r2SCAN+SOC run on monoclinic ZnPt4Mg3 (#12) finished: density of states within about 0.4 eV of the Fermi level = 0.235 states/eV per atom
HSEsol run on triclinic Sn4Cu5Au (#1) finished: density of states within about 0.4 eV of the Fermi level = 0.259 states/eV per atom
r2SCAN run on orthorhombic Ga2CuSc (#63), Au substitutional on Cu, on 1 of 8 sublattice sites finished: density of states within about 0.4 eV of the Fermi level = 0.367 states/eV per atom
PBEsol run on LaPdAuAg (R3m) finished: density of states within about 0.4 eV of the Fermi level = 0.431 states/eV per atom
HSE12s run on orthorhombic dicalcium cuprate (Ca2CuO3) (#71), Cd substitutional on Ca, on 1 of 10 sublattice sites finished: density of states within about 0.4 eV of the Fermi level = 0.099 states/eV per atom
LDA run on hexagonal MoSnTe4 (#187), neutral Sn-on-Te antisite defect (next to 3 Sn), 24 atoms/cell (remark: doubtful) finished: density of states within about 0.4 eV of the Fermi level = 0.333 states/eV per atom
r2SCAN run on V3SiC (Pnma) finished: density of states within about 0.4 eV of the Fermi level = 0.586 states/eV per atom
BLYP run on SrCuAlN (P4/nmm) finished: density of states within about 0.4 eV of the Fermi level = 0.264 states/eV per atom
r2SCAN+rVV10 run on Zr6MnIn2 (P-62m), neutral Zr vacancy (14-fold site), 27-atom cell finished: density of states within about 0.4 eV of the Fermi level = 0.950 states/eV per atom
optB88-vdW run on tetragonal Al4RhSrSi2 (#123), Tl substitutional on Al, on 1 of 16 sublattice sites finished: density of states within about 0.4 eV of the Fermi level = 0.253 states/eV per atom
r2SCAN+rVV10 run on RuAl6 (Cmcm) finished: density of states within about 0.4 eV of the Fermi level = 0.256 states/eV per atom
r2SCAN+rVV10 run on La2Fe2CoPtB4 (C222) (remark: doubtful: the average over energy may be far from the value at the Fermi level itself, and can even change the other way) finished: density of states within about 0.4 eV of the Fermi level = 0.432 states/eV per atom
GFN1-xTB (tight binding) run on trigonal Mo9Nb3S6As2Se16 (#157), close dopant pair finished: density of states within about 0.4 eV of the Fermi level = 0.526 states/eV per atom
LDA run on cubic W4SrO12 (#229), neutral W vacancy, 34 atoms/cell finished: density of states within about 0.4 eV of the Fermi level = 0.359 states/eV per atom
HSE06 run on VMoNi8 (P4/m) finished: density of states within about 0.4 eV of the Fermi level = 0.615 states/eV per atom, shear modulus (Hill average) = 88.76 GPa, Young's modulus (Hill average) = 236.8 GPa, highest zone-centre vibration of the computed cell = 272.2 cm⁻¹, energy of mixing from MoNi4 and VNi4 in the I4/m structure = -0.009 meV/atom, Poisson's ratio (Hill average) = 0.334
AM05 run on tetragonal SnGaMg5 (#123), In substitutional on Ga, on 1 of 8 sublattice sites (remark: doubtful) finished: density of states within about 0.4 eV of the Fermi level = 0.293 states/eV per atom
HSE06 run on CoPt3Se8 (R-3m), Pd substituting for Pt, 8.33% Pd finished: density of states within about 0.4 eV of the Fermi level = 0.240 states/eV per atom
HSE12s run on Fe4IrCoSi2 (P-4m2) finished: density of states within about 0.4 eV of the Fermi level = 0.312 states/eV per atom, spin polarisation near the Fermi level = -20.21 %, largest spin moment on one atom = 3.316 μB
OFR2 run on monoclinic IrTaSi (#11), Bi substitutional on Si (next to 5 Ir and 4 Ta), on 1 of 12 sublattice sites finished: density of states within about 0.4 eV of the Fermi level = 0.392 states/eV per atom
optPBE-vdW run on rhombohedral Ga3RuMg2 (#166) finished: density of states within about 0.4 eV of the Fermi level = 0.400 states/eV per atom
HSE06 run on VHfTaC3 (P3m1), neutral Ta-on-V antisite (site 2 of 2), 48-atom cell finished: density of states within about 0.4 eV of the Fermi level = 0.247 states/eV per atom
HISS run on Ta3V2CN4 (P-6m2), neutral C vacancy, 40-atom cell finished: density of states within about 0.4 eV of the Fermi level = 0.200 states/eV per atom
OFR2 run on orthorhombic Ir5La2B4 (#69), Ru substitutional on Ir (site 2 of 3), on 1 of 15 sublattice sites finished: density of states within about 0.4 eV of the Fermi level = 0.244 states/eV per atom
PBEsol run on trigonal Ga3RhY3Si2 (#157), neutral Ga-on-Y antisite defect, 27 atoms/cell finished: density of states within about 0.4 eV of the Fermi level = 0.341 states/eV per atom